{"formula": "a-InGaZnO4 at a low density of 5.24 g/cm³", "case": "O atom (bonded to 1 In, 1 Ga and 1 Zn; 3.36 Å from the defect) at interstitial H (charge -1; as a hydroxyl; nearest metals Zn at 2.7 Å, In at 2.8 Å, Ga at 2.8 Å, In at 3.0 Å and Zn at 3.1 Å)", "xc": "LAK on r2SCAN geometries", "remark": "such values missed their lab check; a learned potential made the glass; metals trap two of the electrons, and in HSE06 such forms are almost never as stable as charge +1; includes a lasting rearrangement of the glass", "¹⁷O NMR quadrupolar coupling parameter C_Q [MHz]": 5.07}